Calculated properties

Task: estimate the r²SCAN result for Mg₂In [Immm].
Answer: reflectance at a wavelength of 450 nm 87 %, reflectance at a wavelength of 550 nm 86 %, reflectance at a wavelength of 633 nm 84 % and reflectance at a wavelength of 650 nm 84 %

Task: estimate the r2SCAN+SOC result for KGaThBr₆ [P3̄1c].
Answer: valence-band spin splitting 0.00 meV, valence-band spin-splitting coefficient α 0.00 eV Å, spin splitting of the conduction band 0.00 meV and spin-splitting strength α in the conduction band 0.00 eV Å

Q: What does r²SCAN give for BaRhBN [P4/nmm]?
A: The lightness (L*) is 66, the colour parameter a* is 0.00, the b* (CIELAB color) is 5 and the chroma C* is 5.

Q: What does r2SCAN+rVV10 give for Rb₃Sb₂Br₉ [P3̄m1]?
A: The electron DOS effective mass is 0.85 mₑ, the effective density of states in the conduction band at 300 K is 2e+19 cm⁻³, the gap to the next-higher conduction band is 0.26 eV, the effective mass of holes is 0.85 mₑ, the effective hole mass for density of states calculations is 2.0 mₑ and the valence-band effective DOS at 300 K is 7.1e+19 cm⁻³.

Task: estimate the r2SCAN+rVV10 result for C₁₂H₈CdN₂O₃S₂ [P1̄].
Answer: mean Bader effective charge QB of N -1.34 e, mean Bader effective charge QB of H 0.10 e, mean Bader effective charge QB of Cd 1.28 e, mean Bader effective charge QB of C 0.17 e, mean Bader effective charge QB of O -1.39 e and mean Bader effective charge QB of S 1.36 e

Q: What does r²SCAN give for VPt₆Al [P4/mmm]?
A: The average atomic basin volume of vanadium from Bader analysis is 9.0 Å^3, the average atomic basin volume of platinum from Bader analysis is 17.3 Å^3 and the average atomic basin volume of aluminum from Bader analysis is 5.3 Å^3.

Task: estimate the r2SCAN+rVV10 shifted to the HSE06 gap result for SbAsS₃ [Pnma].
Answer: long-wavelength limit of the optical refractive index n∞ 3.40, electronic part of the relative permittivity (εel) 11.6, refractive index at 589 nm 4.32, optical anisotropy Δn in the long-wavelength limit 0.616, birefringence (λ = 589 nm) 1.168 and direct optical absorption onset E_onset at 1 μm⁻¹ 2.05 eV

Task: estimate the r²SCAN result for Li₂EuSiO₄ [P3₁21].
Answer: net magnetization 0.91 T

Task: estimate the r²SCAN result for Zr₅Mn₄Al [Pmmm].
Answer: stiffness coefficient c11 149 GPa, stiffness coefficient c12 67.0 GPa, stiffness coefficient c13 52.8 GPa, stiffness coefficient c22 133 GPa, stiffness coefficient c23 68.8 GPa and stiffness coefficient c33 156 GPa

Task: estimate the r²SCAN result for KNaMnH₉ [Pnma].
Answer: electron effective mass m* 2.60 mₑ

Q: What does r2SCAN+rVV10 give for Rb2UO2Se2 [C2/m]?
A: The dNN(U–O) is 1.82 Å, the dNN(U–Se) is 2.85 Å and the dNN(Rb–O) is 2.88 Å.

Task: estimate the r2SCAN+U result for GdCo₂CmO₆ [Pmc2₁].
Answer: gadolinium 5d occupation number per atom 1.2, Gd 5d-band center vs. VBM (occupied states) -3.52 eV, gadolinium 4f occupation number per atom 7.1, Gd 4f-band center vs. VBM (occupied states) -2.91 eV, cobalt 3d occupation number per atom 7.1 and Co 3d-band center vs. VBM (occupied states) -3.10 eV